Formula  Symmetry  System  Functional  Result
InNbO4  P2/c  Ru substituting for In, 1 in 4  DFT-PBEsol  total magnetic moment per cell 1 Bohr magnetons; maximum spin magnetic moment on a single atom 0.653 Bohr magnetons
(001)-oriented tetragonal La2AsSe surface  I41/amd  6.1 Å film  r2SCAN+SOC  DOS within ~0.2 eV of E_F 0.495 states/eV per atom
(100)-oriented tetragonal MnAg3S4 surface  I-42m  8.4 Å film  DFT (LDA)  net magnetization 0.25 μB/atom
Mn2Fe3Pd  C2/m  (010) surface, 3.5 Å film  DFT-PBEsol  net magnetization 2.80 μB/atom
ScCuB  Cmcm  (100) surface, 5.1 Å film  DFT (r2SCAN)  vacuum work function 4.11 eV
tetragonal Ca2MnPd9  P4/mmm  -  DFT (r2SCAN)  DOS within ~0.4 eV of E_F 0.725 states/eV per atom; spin polarization near E_F -8.82 %; maximum spin magnetic moment on a single atom 4.283 Bohr magnetons
monoclinic cesium plutonyl chloride  C2/m  N on the O site, 12.5% N  DFT-PBEsol  total magnetic moment per cell 7 Bohr magnetons; maximum spin magnetic moment on a single atom 1.636 Bohr magnetons
rhombohedral Pd3Sn4  R-3m  -  mTASK  DOS within ~0.2 eV of E_F 0.309 states/eV per atom